{"formula": "initially bare Mo(110), then modified (added H: 1.2 per nm²)", "case": "recoil ejection of Mo from the surface, kick along the outward normal to the Mo atom, which has 10 Mo-Mo and 1 Mo-H bonds to the surface and lies 1.11 Å below the highest atom, 0.84 nm² cell at 0 K, one trajectory after a recoil of 7.981 eV", "xc": "r²SCAN molecular dynamics", "restoring force F acting on the recoiling Mo atom at 137.19 fs [eV/Å]": 0.91, "restoring force F acting on the recoiling Mo atom at 174.59 fs [eV/Å]": 0.48, "restoring force F acting on the recoiling Mo atom at 220.79 fs [eV/Å]": 0.23}